Simulation summary

1. CH3NH adsorbed on the Si-terminated NiSi2(111) surface: RPBE//rev-vdW-DF2 (remark: the same calculation in rev-vdW-DF2 missed its lab check) formation energy relative to CH4(g), NH3(g) and H2(g) 0.69 eV